Computed values

We ran HSE06 (partly with r²SCAN force constants) + T-matrix and Boltzmann transport on a vacancy on Hf's site in monoclinic HfO2 (P21/c) (charge -4, no free-carrier scattering, averaged over directions) (remark: the same calculation in r2SCAN missed its lab check on dopants that give free carriers; the defect's scattering is probably a little low; the change in the bonds probably reaches beyond the atoms calculated; the host's anharmonic force constants fit less well than usual; a lower structure may have been missed; this charge state may not be the stable one) and found that its 300 K lattice thermal conductivity at a defect density of 1E17 cm-3 is 13.0 W/m·K, its lattice thermal conductivity at room temperature for a defect concentration of 1 × 10¹⁸ cm⁻³ is 13.0 W/m·K, its lattice thermal conductivity at room temperature for a defect concentration of 1 × 10¹⁹ cm⁻³ is 12.2 W/m·K, its phonon thermal conductivity at room temperature and a defect density of 1 × 10²⁰ cm⁻³ is 8.48 W/m·K and its lattice thermal conductivity at room temperature for a defect concentration of 1 × 10²¹ cm⁻³ is 3.68 W/m·K.

We ran DFT-r2SCAN on a Ga atom (neighbours O at 1.84, 1.86 and 1.90 Å; nearest metal Ga at 2.91 Å; 1.82 Å from the defect) with the most spin in its sphere at an O vacancy (charge +1; the missing O was bonded to 3 Ga; nearest metals Ga at 1.8 Å, Ga at 1.8 Å, Ga at 2.0 Å, Ga at 3.3 Å and Ga at 3.5 Å) in amorphous In-Ga oxide (In:Ga = 1:5) (remark: a learned potential made the glass; this form is never the stable one in HSE06) and found that its integrated s spin density within the atom's PAW sphere is 0.113 electrons, its p contribution to the atom's net spin in its projector augmented-wave (PAW) sphere is 0.113 electrons and its d component of the site-projected spin magnetisation (PAW sphere) is 0.007 electrons.

When an isolated Mo adatom on Ta(110) with 25% Cu in the top layer is calculated with transition-state theory on r²SCAN+rVV10 (remark: not checked against measurements; the added element's arrangement is assumed; the prefactor is assumed, and may be tenfold off), the rate constant k_ex(25 °C) per path for exchange with a surface atom is 740 s⁻¹, the rate constant k_ex(100 °C) per path for exchange with a surface atom is 70000 s⁻¹, the rate constant k_ex(250 °C) per path for exchange with a surface atom is 1.3e+07 s⁻¹ and the rate constant k_ex(400 °C) per path for exchange with a surface atom is 2.3e+08 s⁻¹.

When the gas-phase dissociative electron attachment e⁻ + SbCl2(NHMe) → SbCl(NHMe)⁻ + Cl is calculated with ωB97M-V//ωB97X-D3(BJ) (remark: not checked against measurements), the minimum energy thermochemically required for the reaction at 0 K is 1.96 eV.

When N(CH3)3(ads) → CH3N(CH2)CH3(ads) + H(ads) on NiAl(110) with mixed Al/Ni termination is calculated with harmonic transition-state theory on RPBE//rev-vdW-DF2, the lg(k_fwd/s⁻¹) at 200 °C is -2.1, the lg(k_fwd/s⁻¹) at 300 °C is 0.5, the lg(k_fwd/s⁻¹) at 400 °C is 2.3, the log10 of the reverse rate constant in s⁻¹ at 300 °C, per site at unit coverages is 6.0 and the log10 of the fraction of gas-phase collisions with the surface that lead to reaction at 300 °C is -15.8.

We ran DFT-r2SCAN on a Ga atom (neighbours O at 1.92, 1.92, 1.94, 1.95 and 1.97 Å; nearest metal Ga at 2.84 Å; 4.21 Å from the defect) at an O vacancy (charge +1; the missing O was bonded to 1 Ga and 3 Zn; nearest metals Ga at 1.6 Å, Zn at 2.0 Å, Zn at 2.0 Å, Zn at 2.6 Å and Zn at 3.5 Å) in amorphous In-Ga-Zn oxide (In:Ga:Zn = 1:3:6) (remark: not checked against measurements; a learned potential made the glass; this method's Ga and In couplings were 30 to 70% too small in two measured radicals; the isotropic part lacks core polarization; this form is never the stable one in HSE06) and found that its ⁶⁹Ga Fermi-contact hyperfine constant is 46.5 MHz, its principal ⁶⁹Ga hyperfine coupling constant of smallest magnitude is 43.8 MHz, its intermediate-magnitude principal value of the ⁶⁹Ga hyperfine tensor is 44.6 MHz and its largest-magnitude principal value of the ⁶⁹Ga hyperfine tensor is 51.3 MHz.

We ran rev-vdW-DF2 on [CH3][N]1[SiH]2[N]([CH3])[C]12[CH3] adsorbed on Ir(111) (remark: a pose with a barely broken bond is lower; some starts fell apart, so it may be short-lived) and found that its nearest-neighbour Si_ads–Ir_surf distance is 2.30 Å, its nearest-neighbour N_ads–Ir_surf distance is 2.11 Å, its nearest-neighbour C_ads–Ir_surf distance is 2.20 Å, its adsorbate C–H bond length is 1.15 Å, its longest C-N bond length in the adsorbate is 1.54 Å and its longest N-Si bond length in the adsorbate is 1.85 Å.

We ran detailed balance with unit sticking on rev-vdW-DF2 on atomic Br adsorbed on Mo/N-terminated β-Mo2N(001) (remark: this method missed its lab check on binding energies) and found that its log10 of the rate constant for desorption in s⁻¹ at 200 °C is -28.2, its log10 of the rate constant for desorption in s⁻¹ at 300 °C is -20.9 and its log10 of the rate constant for desorption in s⁻¹ at 400 °C is -15.7.

When the reaction HfCp(NMe2)3 → C11H22HfN3* + H* (by C-H scission; HfCp(NMe2)3 = (cyclopentadienyl)tris(dimethylamido)hafnium) at a full inhibitor layer of butylphosphonic acid (bound by BuPO3H2 → PC4H10O3* + ½ H2; 5.4 per nm²) on clean W(110) surface (1.48 nm² supercell, gas pressure 10 Pa) is calculated with transition-state theory on optB88-vdW//r²SCAN+rVV10 (remark: not checked against measurements; a surface atom is drawn up, over an unknown barrier; from a constrained structure, not a true saddle; the final products' energy is unknown; with estimated vibrations), the log10 of the site-normalized net reaction rate in s⁻¹ at 150 °C, with competing channels neglected is -114.1, the log10 of the site-normalized net reaction rate in s⁻¹ at 250 °C, with competing channels neglected is -93.7 and the log10 of the site-normalized net reaction rate in s⁻¹ at 350 °C, with competing channels neglected is -79.8.

When an adsorbed H atom on the Si-terminated PtSi(011) surface (axes b < a < c) is calculated with rev-vdW-DF2, the nearest-neighbour H_ads–Si_surf distance is 1.49 Å.

We ran ωB97M-V//r²SCAN+rVV10 on the reaction Ru(tmm)(CO)3 → Ru(tmm)(CO)2* + CO (Ru(tmm)(CO)3 = tricarbonyl(trimethylenemethane)ruthenium) at a full inhibitor layer of acetylacetone (enol) (bound by Hacac + OH* → C5H7O2* + H2O; 3.1 per nm²), less one molecule per cell, on amorphous Ta2O5 with 4.7 OH per nm² (1.27 nm² cell) (remark: not checked against measurements; an unconfirmed saddle; one patch of a glass that a learned potential made; the slab has a lower form) and found that its TS energy relative to separated reactants is 0.58 eV, its activation energy E_a referenced to the adsorbed state is 1.46 eV and its ΔE_TS = E_TS(with inhibitor) − E_TS(without inhibitor), best site on each surface is -0.06 eV.

When Mn migration by the interstitial mechanism in WN (Pm-3m) is calculated with optB86b-vdW on r²SCAN geometries, the μ(Mn) at the transition state is 0.99 μ_B.

When the aqueous cleavage of the Si-N bond of Si(NHSiH3)2(NH2)-NH2 (a cluster model of silicon nitride) by H3PO4 (3 further explicit waters, etchant at 1 mol/L, associative path) is calculated with ωB97M-V/SMD//B3LYP-D4 (remark: this method missed its lab check; the change with temperature is unreliable; ωB97M-V's Si-N barriers are far below those from measured etch rates), the Gibbs free energy barrier at 80 °C (largest rise from the reactants or any preceding minimum) is 29.4 kJ mol⁻¹, the log10 k (Eyring, per bond, k in s⁻¹, 80 °C, 1 M etchant) is 8.5, the Gibbs free energy barrier at 160 °C (largest rise from the reactants or any preceding minimum) is 47.3 kJ mol⁻¹ and the log10 k (Eyring, per bond, k in s⁻¹, 160 °C, 1 M etchant) is 7.3.

When an O atom (bonded to 2 Ga and 1 Zn; to 2 Ga and 2 Zn without the defect; 2.62 Å from the defect) at an O vacancy holding one H (charge +1; as H on metal; the missing O was bonded to 1 In, 1 Ga and 1 Zn; nearest metals Ga at 1.8 Å, Zn at 1.9 Å, In at 2.2 Å, Zn at 3.2 Å and Ga at 3.2 Å) in amorphous InGaZnO4 quenched at 270 K/ps is calculated with DFT-r2SCAN (remark: not checked against measurements; a learned potential made the glass; without the cell's charged background, about 0.2 eV higher per unit of positive charge; with the core hole its sign may differ), the initial-state chemical shift of the O 1s binding energy from its mean in the defect-free film is 0.67 eV and the initial-state contribution to the O 1s binding energy shift, referenced to the same atom with no defect present is 0.27 eV.

When Ce-substituted Pca2₁ HfO2, 6.25% of cation sites ((111) thin film under +2% epitaxial strain, equal biaxial, one Hf30Ce2O64 SQS supercell, single-domain, Cartesian 1 along the longest lattice vector of the polar cell, 3 along +P with fluorite as the zero of polarization) is calculated with DFT-PBEsol (remark: not checked against measurements), the substrate-clamped piezoelectric constant d33,f in the out-of-plane direction is -1.30 pm/V.

When RuAl (Pm-3m) (isotropic in-plane tensile strain, (111) orientation, out-of-plane lattice spacing optimized) is calculated with DFT-PBEsol (remark: past the first instability in r2SCAN), the average biaxial true stress at 22% equibiaxial strain is 36.4 GPa and the average biaxial true stress at 24% equibiaxial strain is 35.7 GPa.